Task: estimate the MS-PBEl result for Nb2Pt (space group I4/mcm) (+1.6% biaxial strain in the (001) plane).
Answer: electronic DOS in a window of about ±0.2 eV centered on the Fermi energy 0.843 states/eV per atom, energy relative to the unstrained structure 11.99 meV per atom and average of the two in-plane principal stresses (tension taken as positive) 6.990 GPa

Q: What does r2SCAN meta-GGA give for barium metatantalate (space group C2/m)?
A: The lowest zone-centre optic mode frequency (negative when imaginary) is 79.55 cm^-1, the mean electronic dielectric constant ε∞ is 3.658 and the polarization-averaged long-wavelength refractive index is 1.913.

Task: estimate the r2SCAN+rVV10 result for MoPtNi2 (space group I-4m2).
Answer: cell volume per atom 12.7 Å^3/atom

Q: What does PBEsol+SOC give for MgHfCoGa (space group F-43m) (on the lattice of MgHfRhGa)?
A: The net magnetic moment μ is 0.12 μB/atom.

Task: estimate the DFT (PBEsol) result for ZrTa2AlC2 (space group P6_3/mmc).
Answer: electron-phonon resistivity at 300 K 17.8 uOhm cm

Q: What does PET-OMat-S+D3(BJ) (machine-learned potential) give for Sb2Se2Te (space group R3m) (-3% uniaxial strain along [0001]) (remark: without LO-TO splitting)?
A: The highest Γ-point phonon frequency is 183 cm^-1.

Q: What does LAK give for Hf3TiSe5Te3 (space group P3m1)?
A: The electronic DOS in a window of about ±0.4 eV centered on the Fermi energy is 0.252 states/eV per atom.

Q: What does PET-MAD-S 1.6 (machine-learned potential) give for PbGe2 (space group I41/amd)?
A: The formation energy is 0.18 eV per atom.

Q: What does r2SCAN meta-GGA give for IrPdCuAl (space group F-43m) (remark: without LO-TO splitting)?
A: The highest Γ-point phonon frequency is 296 cm^-1.

Q: What does DFT-LDA give for Mg2AuGaS4 (space group I-42m)?
A: The formation energy is -0.99 eV per atom.

Task: estimate the r2SCAN meta-GGA result for CdHg5Se2Te4 (space group Cm).
Answer: a 15.10 Å, b lattice parameter 4.562 Å, lattice parameter c 12.84 Å, volumetric mass density 7.397 g/cm^3, average distance from each atom to its closest neighbor 2.745 Å and conventional-cell β 115.1 degrees

Task: estimate the r2SCAN meta-GGA result for NiAg5 (space group Cmmm) (+0.75% biaxial strain in the (001) plane).
Answer: lowest zone-centre optic mode frequency (negative when imaginary) 88.17 cm^-1

Task: estimate the r2SCAN meta-GGA result for Li3Ti3Ir3SnSi2 (space group Imm2) (+2.25% biaxial strain in the (100) plane, other dimensions held) (remark: without LO-TO splitting).
Answer: highest Γ-point phonon frequency 464 cm^-1

Q: What does ωB97X give for MgPbSn4S6 (space group P2/m)?
A: The calculated VBM–CBM gap is 1.71 eV.

Task: estimate the PET-OMat-S+D3(BJ) (machine-learned potential) result for OsSi4P4 (space group P1) (-3% uniaxial strain along [010]).
Answer: cell volume per atom 16.3 Å^3/atom

Q: What does PET-OMat-S (machine-learned potential) give for Sr2Zn2In2GaSn3 (space group C2)?
A: The cell volume per atom is 26.9 Å^3/atom.

Q: What does AM05 give for Sr2CaF6 (space group Immm) (remark: doubtful: it includes the strain energy of another functional's geometry)?
A: The formation energy is -3.90 eV per atom.

Task: estimate the r2SCAN+rVV10 result for V3N (space group P6_322) (on the lattice of Fe3N).
Answer: calculated VBM–CBM gap 0.00 eV
As measured, unstrained V3N (phase not stated) has a band gap of 0 eV (metallic, no gap).

Task: estimate the r2SCAN meta-GGA result for LiCuGa2Se4 (space group I-42m) (-0.5% uniaxial strain along [100]) (remark: without LO-TO splitting).
Answer: highest Γ-point phonon frequency 381 cm^-1

Q: What does HSE12s give for fluorite-type platinum dialuminide (-3.6% uniaxial strain along [001], other dimensions held)?
A: The lowest zone-centre optic mode frequency (negative when imaginary) is 253.2 cm^-1.

Task: estimate the CHGNet 0.3.0 (machine-learned potential) result for Mn2CoGe (space group F-43m) (-1.5% uniaxial strain along [001]) (remark: without LO-TO splitting).
Answer: highest Γ-point phonon frequency 148 cm^-1

Task: estimate the r2SCAN meta-GGA result for hexagonal close-packed strontium.
Answer: electronic DOS in a window of about ±0.2 eV centered on the Fermi energy 1.290 states/eV per atom, average vF 3.180 10⁵ m/s, arithmetic mean of the Voigt and Reuss shear moduli 6.58 GPa, VRH-averaged elastic modulus E 16.72 GPa, energy relative to the face-centred cubic (fcc) structure -3.61 meV per atom and isotropic Poisson ratio (VRH) 0.270
Measurements on Sr (Fm-3m) find a shear modulus of 6.08 GPa. Measurements on Sr (fcc, Fm-3m) find a Poisson's ratio of 0.28 (polycrystal). Measurements on Sr (α (A1), Fm-3m) find a Young's modulus of 15.7 GPa (298 K).

Task: estimate the MS-PBEl result for ScHgGaAl (space group Pmmm).
Answer: electronic DOS in a window of about ±0.2 eV centered on the Fermi energy 0.326 states/eV per atom and average vF 8.040 10⁵ m/s

Task: estimate the r2SCAN meta-GGA result for RbMgCsF4 (space group I4mm) (remark: without LO-TO splitting).
Answer: highest Γ-point phonon frequency 449 cm^-1